Q: What does derived from HSE06 and from an estimate of the branch point (r2SCAN) give for Tl2Hg4Zn3Sn3O16 (P2)?
A: The shifted height of the branch point above the conduction-band bottom is 1.350 eV.